Calculated properties

## surface obtained by adding 13.5 F atoms per nm² to pristine Si(100) with tilted dimers in p(2×2) order, one impact of a neutral 25 eV He atom, normal-incidence trajectory, lateral offset 0.72 Å from F (1.0 Å above top) and 1.81 Å from Si (0.2 Å below top), T = 0 K
r2SCAN+rVV10 on r2SCAN geometries results
remark: not checked against measurements; one trajectory, not a mean; too near zero to tell its sign
net impact-induced energy change after slab relaxation, counting departed species at rest and taking the unimpacted slab plus free projectile as zero: 0.17 eV

## restructured model of amorphous Si3N4 containing NH2 and NH, one impact of a neutral 5 eV Cl atom, incident along the normal, aimed at a point 0.1 Å from the highest Si atom, on a line that passes 0.60 Å from H 0.7 Å above the top and 0.66 Å from N at the top, slab at 0 K
PBEsol on r2SCAN geometries results
remark: not checked against measurements; one trajectory, not a mean; a learned potential made the glass
ΔE_final of the relaxed Cl-holding slab and everything that left it, at rest, relative to the untouched slab plus free Cl: -1.75 eV

## fluorinated monoclinic HfO2(-111), with 18.3 F per nm², after adding 6.1 HF per nm², one impact of a neutral 50 eV Ar atom, incident along the normal, aimed at a point 0.1 Å from the highest Hf atom, on a line that passes 1.11 Å from F 1.6 Å above the top and 1.72 Å from F 1.2 Å above the top, slab at 0 K
RPBE on r2SCAN geometries results
remark: not checked against measurements; a longer run might end differently; one trajectory, not a mean
net impact-induced energy change after slab relaxation, counting departed species at rest and taking the unimpacted slab plus free projectile as zero: 1.83 eV

## Cl-terminated Si0.5Ge0.5(100)-(2×1) (one Cl per dimer atom), one impact of a neutral 25 eV Ar atom, at normal incidence, aiming point 0.1 Å from the highest-lying atom (Cl), impact line 0.10 Å from Cl 2.0 Å higher than the top and 0.75 Å from Ge at the top, slab temperature 0 K
RPBE on r2SCAN geometries results
remark: not checked against measurements; not converged with the k-mesh; one trajectory, not a mean
net impact-induced energy change after slab relaxation, counting departed species at rest and taking the unimpacted slab plus free projectile as zero: 6.34 eV

## bare a-Al2O3 surface, one impact of a neutral 25 eV Ar atom, perpendicular incidence, impact site 0.1 Å from the centre of the largest hollow among the top atoms, path missing O (1.6 Å below the top) by 0.60 Å and Al (1.7 Å below the top) by 1.78 Å, slab temperature 0 K
r2SCAN+rVV10 on r2SCAN geometries results
remark: not checked against measurements; one trajectory, not a mean; a learned potential made the glass; too near zero to tell its sign
net impact-induced energy change after slab relaxation, counting departed species at rest and taking the unimpacted slab plus free projectile as zero: 0.29 eV